Simulation summary

When NbWO4 in Cmmm, No. 65 is calculated with PET-OMAD-S (machine-learned potential), the shear modulus (Hill average) is 115.5 GPa and the Young's modulus (Hill average) is 302.4 GPa. We ran PET-MAD-S 1.6 (machine-learned potential) on K2TaBiO6 in P4/mmm and found that its shear modulus (Hill average) is 108.5 GPa, its Young's modulus (Hill average) is 260.2 GPa, its elastic constant C11 is 363.5 GPa, its elastic constant C12 is 46.65 GPa, its elastic constant C13 is 35.82 GPa and its elastic constant C33 is 332.7 GPa. When TiRe3S4Te4 in R3m, No. 160 is calculated with PET-MAD-S 1.6 (machine-learned potential), the shear modulus (Hill average) is 25.87 GPa, the Young's modulus (Hill average) is 68.03 GPa, the elastic constant C11 is 119.5 GPa, the elastic constant C12 is 58.53 GPa, the elastic constant C13 is 31.53 GPa and the elastic constant C33 is 85.38 GPa. We ran PET-OMat-S+D3(BJ) (machine-learned potential) on TiSnS2Se2 in P3m1, No. 156 and found that its shear modulus (Hill average) is 16.70 GPa, its Young's modulus (Hill average) is 43.50 GPa, its elastic constant C11 is 111.1 GPa, its elastic constant C12 is 34.53 GPa, its elastic constant C13 is 13.54 GPa and its elastic constant C33 is 38.00 GPa. We ran MACE-MPA-0 (machine-learned potential) on Mg4CdZnAs4 in Pm, No. 6 and found that its shear modulus (Hill average) is 19.62 GPa, its Young's modulus (Hill average) is 51.40 GPa, its Poisson's ratio (Hill average) is 0.310, its longitudinal speed of sound in a polycrystal is 4.036 km/s, its transverse speed of sound in a polycrystal is 2.118 km/s and its elastic Debye temperature is 252.4 K. When SnHfO4 in Cmmm, No. 65 is calculated with PBE, the shear modulus (Hill average) is 94.35 GPa and the Young's modulus (Hill average) is 243.1 GPa. We ran SevenNet-l3i5 (machine-learned potential) on Ca2Sc2CAs2 in P-6m2, No. 187 and found that its shear modulus (Hill average) is 25.29 GPa, its Young's modulus (Hill average) is 68.02 GPa, its elastic constant C11 is 96.66 GPa, its elastic constant C12 is 66.30 GPa, its elastic constant C13 is 47.79 GPa and its elastic constant C33 is 142.1 GPa. When wurtzite GaSb is calculated with WC, the shear modulus (Hill average) is 29.47 GPa, the Young's modulus (Hill average) is 73.97 GPa, the elastic constant C11 is 93.89 GPa, the elastic constant C12 is 32.65 GPa, the elastic constant C13 is 23.23 GPa and the elastic constant C33 is 107.0 GPa. When GaSb (cubic, F-43m) is measured, the Young's modulus is 76 GPa (298 K). When GaSb (zincblende, F-43m) is measured, the shear modulus is 35.4 GPa (isotropic polycrystal average).